{"compound": "HfF₄(100) with a single extra HfF₄ formula unit", "system": "reaction HfBr3* + F* → HfFBr3(g) at the added Hf atom (originally bonded to 6 F), 1.52 nm² surface cell", "method": "HSE06-D3(BJ)//r2SCAN+rVV10", "remark": "not checked against measurements", "etch product desorption energy [eV]": 1.63}
{"compound": "(100) surface of β-ZrF₄", "system": "reaction Zr(NH2)4* → Zr vacancy + Zr(NH2)4(g) at a top Zr atom (originally bonded to 6 F), 1.54 nm² surface cell", "method": "rev-vdW-DF2//r2SCAN+rVV10", "remark": "not checked against measurements; a state may be metastable", "etch product desorption energy [eV]": 3.72}
{"compound": "fluorinated α-phase Al₂O₃(0001) with 15.3 F per square nanometre", "system": "reaction Al(C2H5)2* + F* → Al vacancy + AlF(C2H5)2(g) at a top Al atom (originally bonded to 3 O and 3 F), 1.37 nm² surface cell", "method": "rev-vdW-DF2//r2SCAN+rVV10", "remark": "not checked against measurements", "etch product desorption energy [eV]": 1.28}
{"compound": "(111) surface of CaF₂", "system": "reaction Ca(CH3)* + F* → Ca vacancy + CaF(CH3)(g) at a top Ca atom (originally bonded to 7 F), 1.52 nm² surface cell", "method": "r2SCAN+rVV10", "remark": "not checked against measurements", "etch product desorption energy [eV]": 6.12}
{"compound": "pristine wurtzite ZnO(101̄0)", "system": "reaction ZnCl2(DME)* + 2 H* (on O) → Zn vacancy holding 2 H + ZnCl2(DME)(g) (DME = 1,2-dimethoxyethane) at a top Zn atom (originally bonded to 3 O), 1.34 nm² surface cell", "method": "RPBE//r2SCAN+rVV10", "remark": "not checked against measurements; a state may be metastable", "etch product desorption energy [eV]": 1.17}
{"compound": "(0001) surface of LaF₃", "system": "reaction La(DME)* + 3 F* → La vacancy + LaF3(DME)(g) (DME = 1,2-dimethoxyethane) at a top La atom (originally bonded to 9 F), 1.33 nm² surface cell", "method": "r2SCAN+rVV10", "remark": "not checked against measurements", "etch product desorption energy [eV]": 6.02}
{"compound": "(101̄4) surface of NiCl₂", "system": "reaction Ni(N2H4)2* + 2 Cl* → Ni vacancy + NiCl2(N2H4)2(g) at a top Ni atom (originally bonded to 5 Cl), 1.44 nm² surface cell", "method": "HSE06-D3(BJ)//r2SCAN+rVV10", "remark": "not checked against measurements; another spin state is close in energy", "etch product desorption energy [eV]": 3.73}
{"compound": "fluorinated m-HfO₂(1̄11) with 18.3 F/nm²", "system": "reaction Hf(CH3)* + 3 F* → Hf vacancy + HfF3(CH3)(g) at a top Hf atom (originally bonded to already come out onto the surface, 6.3 Å from its site, and has 6 F), restructured surface, 1.31 nm² supercell", "method": "r2SCAN+rVV10", "remark": "not checked against measurements; the surface has many rebuilt forms, and lower ones may exist; the surface is metastable, as it has a lower form", "etch product desorption energy [eV]": 2.72}
{"compound": "α-AlF3(11-20)", "system": "reaction Al(acac)3* → Al vacancy + Al(acac)3(g) at a top Al atom (originally bonded to 5 F), 1.39 nm² cell", "method": "r2SCAN+rVV10", "remark": "not checked against measurements; a state may be metastable", "etch product desorption energy [eV]": 4.61}
{"compound": "bare bixbyite In2O3(111)", "system": "reaction In(dmae)3* + 3 H* (on O) → In vacancy holding 3 H + In(dmae)3(g) (dmae = 2-dimethylaminoethoxide) at a top In atom (originally bonded to 5 O), 1.78 nm² cell", "method": "rev-vdW-DF2//r2SCAN+rVV10", "remark": "not checked against measurements; a state may be metastable; crowded by its periodic images; the last uptake includes an O atom's return to its site", "etch product desorption energy [eV]": 3.16}
{"compound": "fluorinated m-ZrO₂(1̄11) with 18.0 F/nm²", "system": "reaction Zr(HCOO)4* → Zr vacancy + Zr(HCOO)4(g) at a top Zr atom (originally bonded to already come out onto the surface, 6.4 Å from its site, and has 6 F), restructured surface, 1.33 nm² supercell", "method": "RPBE//r2SCAN+rVV10", "remark": "not checked against measurements; includes a rearrangement of the surface; the surface has many rebuilt forms, and lower ones may exist; the surface is metastable, as it has a lower form", "etch product desorption energy [eV]": 0.42}
{"compound": "HfF4(100)", "system": "reaction HfI4* → Hf vacancy + HfI4(g) at a top Hf atom (originally bonded to 6 F), 1.52 nm² cell", "method": "rev-vdW-DF2//r2SCAN+rVV10", "remark": "not checked against measurements", "etch product desorption energy [eV]": 1.19}
{"compound": "5-coordinated surface site of ScF₃ (100)", "system": "reaction ScBr2* + F* → Sc vacancy + ScFBr2(g) at a top Sc atom (originally bonded to 5 F), 1.62 nm² surface cell", "method": "HSE06-D3(BJ)//r2SCAN+rVV10", "remark": "not checked against measurements; a state may be metastable; the vacancy's form may be peculiar to r2SCAN+rVV10", "etch product desorption energy [eV]": 5.93}
{"compound": "GaF₃(011̄2) with a single extra GaF₃ formula unit", "system": "reaction Ga(CH3)3* → Ga(CH3)3(g) at the added Ga atom (originally bonded to 6 F), 2.01 nm² surface cell", "method": "r2SCAN+rVV10", "remark": "not checked against measurements; a state may be metastable", "etch product desorption energy [eV]": 2.11}
{"compound": "(001) surface of SnF₄", "system": "reaction Sn(hfac)2* + 2 F* → Sn vacancy + SnF2(hfac)2(g) at a top Sn atom (originally bonded to 6 F), 1.65 nm² surface cell", "method": "HSE06-D3(BJ)//r2SCAN+rVV10", "remark": "not checked against measurements", "etch product desorption energy [eV]": 2.66}
{"compound": "fluorinated β-Ga2O3(010), with 11.6 F per nm²", "system": "reaction Ga(tfac)* + 2 F* → Ga vacancy + GaF2(tfac)(g) (tfac = trifluoroacetylacetonate) at a top Ga atom (originally bonded to 3 F and 2 O), 1.37 nm² cell", "method": "ωB97M-V//r2SCAN+rVV10", "remark": "not checked against measurements; a state may be metastable; the surface is metastable, as it has a lower form", "etch product desorption energy [eV]": 4.88}
{"compound": "(010) surface of YF₃", "system": "reaction Y(HCOO)* + 2 F* → Y vacancy + YF2(HCOO)(g) at a top Y atom (originally bonded to 8 F), 1.66 nm² surface cell", "method": "HSE06-D3(BJ)//r2SCAN+rVV10", "remark": "not checked against measurements", "etch product desorption energy [eV]": 5.66}
{"compound": "MgCl2(10-14)", "system": "reaction Mg(NMe2)2* → Mg vacancy + Mg(NMe2)2(g) at a top Mg atom (originally bonded to 5 Cl), 1.56 nm² cell", "method": "ωB97M-V//r2SCAN+rVV10", "remark": "not checked against measurements", "etch product desorption energy [eV]": 4.34}
{"compound": "fluorinated rutile SnO₂(110) surface with F coverage of 9.3 nm⁻²", "system": "reaction Sn(CH3)4* → Sn vacancy + Sn(CH3)4(g) at a top Sn atom (originally bonded to 5 O and 1 F), 1.29 nm² surface cell", "method": "RPBE//r2SCAN+rVV10", "remark": "not checked against measurements; a state may be metastable; sensitive to the slab's thickness; the last uptake includes an O atom's return to its site", "etch product desorption energy [eV]": -0.17}